CdTe, native Te interstitial (Te_i), net spin 0 μB at charge +2 and 1 μB at charge +1
functional: HSE06
remark: the same atoms are lower as another defect; one vibration describes it poorly; from an extrapolated curve; such values missed their lab check
Huang–Rhys factor S for relaxation in charge state +2 from the geometry of charge state +1: 64

HfZrO4 (Pc), vacancy of O next to a vacancy of Zr, on the O site with 2 Hf + 2 Zr neighbours at a mean 2.19 Å, net spin 0 μB at charge +2 and 1 μB at charge +1, in a metastable form at charge +1
functional: HISS
remark: a lower electronic state was found; one vibration describes it poorly; from an extrapolated curve; such values missed their lab check
Huang–Rhys factor S for relaxation in charge state +1 from the geometry of charge state +2: 150

α-quartz SiO2 (P3221), C on O's site next to P on Si's site, net spin 0 μB at charge +3 and 1 μB at charge +2
functional: r2SCAN
remark: one charge is never the lowest (negative U); the pair isn't bound at some charges; an unsure charge correction; one vibration describes it poorly; such values missed their lab check
Huang–Rhys factor S for relaxation in charge state +3 from the geometry of charge state +2: 79
effective phonon frequency ħΩ for charge state +3 in the +3/+2 configuration coordinate diagram: 17 meV
Huang–Rhys factor S for relaxation in charge state +2 from the geometry of charge state +3: 52
effective phonon frequency ħΩ for charge state +2 in the +3/+2 configuration coordinate diagram: 49 meV
0 K emission peak width (FWHM) for capture of a CBM electron by the +3 charge state: 0.52 eV

Si, As–Te defect pair (As_Si–Te_Si), net spin 1 μB at charge +2 and 0 μB at charge +1
functional: HSE06
remark: it has rearranged away from the named sites; the pair isn't bound at some charges; one vibration describes it poorly; such values missed their lab check
Huang–Rhys factor S for relaxation in charge state +2 from the geometry of charge state +1: 36
effective phonon frequency ħΩ for charge state +2 in the +2/+1 configuration coordinate diagram: 12 meV
Huang–Rhys factor S for relaxation in charge state +1 from the geometry of charge state +2: 23
effective phonon frequency ħΩ for charge state +1 in the +2/+1 configuration coordinate diagram: 13 meV
0 K emission peak width (FWHM) for capture of a CBM electron by the +2 charge state: 0.07 eV

anatase (TiO2), N dopant on an O site (N_O), net spin 0 μB at charge +7 and 1 μB at charge +6
functional: DD-r²SCAN
remark: it has rearranged away from the named sites; the same atoms are lower as another defect; one charge is never the lowest (negative U); an unsure charge correction; one vibration describes it poorly; such values missed their lab check
Huang–Rhys factor S for relaxation in charge state +7 from the geometry of charge state +6: 64
effective phonon frequency ħΩ for charge state +7 in the +7/+6 configuration coordinate diagram: 27 meV
Huang–Rhys factor S for relaxation in charge state +6 from the geometry of charge state +7: 43
effective phonon frequency ħΩ for charge state +6 in the +7/+6 configuration coordinate diagram: 37 meV

monoclinic HfO2 (No. 14), C–Si defect pair (C_O–Si_Hf), on the O site with 4 Hf neighbours at a mean 2.20 Å, net spin 0 μB at charge 0 and 1 μB at charge -1
functional: HSE06
remark: it has rearranged away from the named sites; one charge is never the lowest (negative U); a lower electronic state was found; one vibration describes it poorly; from an extrapolated curve; such values missed their lab check
Huang–Rhys factor S for relaxation in charge state -1 from the geometry of charge state 0: 76

InGaZnO4 (No. 10), N–Sn defect pair (N_O–Sn_In), with its cations ordered, on the In site with 6 O neighbours at a mean 2.19 Å and the O site with 1 Ga + 3 In neighbours at a mean 2.15 Å, net spin 1 μB at charge +3 and 2 μB at charge +2, in a metastable form at charge +2
functional: DD-r²SCAN
remark: it has rearranged away from the named sites; one charge is never the lowest (negative U); the pair isn't bound at some charges; one vibration describes it poorly; such values missed their lab check
Huang–Rhys factor S for relaxation in charge state +3 from the geometry of charge state +2: 59
effective phonon frequency ħΩ for charge state +3 in the +3/+2 configuration coordinate diagram: 22 meV
effective phonon frequency ħΩ for charge state +2 in the +3/+2 configuration coordinate diagram: 19 meV
PL FWHM (0 K, hole capture, initial charge +2): 0.42 eV

AlN, As dopant on an Al site (As_Al), net spin 1 μB at charge +1 and 0 μB at charge 0
functional: HSE06
remark: one charge is never the lowest (negative U); one vibration describes it poorly; such values missed their lab check
Huang–Rhys factor S for relaxation in charge state +1 from the geometry of charge state 0: 30
effective phonon frequency ħΩ for charge state +1 in the +1/0 configuration coordinate diagram: 44 meV
Huang–Rhys factor S for relaxation in charge state 0 from the geometry of charge state +1: 28
effective phonon frequency ħΩ for charge state 0 in the +1/0 configuration coordinate diagram: 47 meV
0 K emission peak width (FWHM) for capture of a CBM electron by the +1 charge state: 0.39 eV
PL FWHM (0 K, hole capture, initial charge 0): 0.52 eV

HfSiO4 (I41/amd), N on O's site, net spin 1 μB at charge +4 and 2 μB at charge +3
functional: HISS
remark: it has rearranged away from the named sites; the same atoms are lower as another defect; one charge is never the lowest (negative U); the spin is unsure; one vibration describes it poorly; from an extrapolated curve; such values missed their lab check
Huang–Rhys factor S for relaxation in charge state +4 from the geometry of charge state +3: 72

rhombohedral perovskite LaAlO3, N dopant on an O site (N_O), net spin 0 μB at charge +3 and 1 μB at charge +2, in a metastable form at charge +3
functional: r2SCAN
remark: one charge is never the lowest (negative U); one charge would lose its carrier to a band; one vibration describes it poorly; from an extrapolated curve; such values missed their lab check
Huang–Rhys factor S for relaxation in charge state +3 from the geometry of charge state +2: 13
Huang–Rhys factor S for relaxation in charge state +2 from the geometry of charge state +3: 130